DFT results

isotropic Eliashberg theory in PBEsol run on Ti₃N [P6₃22] finished: isotropic Eliashberg Tc = 0.0 K
isotropic Eliashberg theory in PBEsol run on CoTe [P6₃/mmc] finished: isotropic Eliashberg Tc = 0.1 K
isotropic Eliashberg theory in PBEsol run on Ti₆PtGe [Pm-3] finished: isotropic Eliashberg Tc = 3.1 K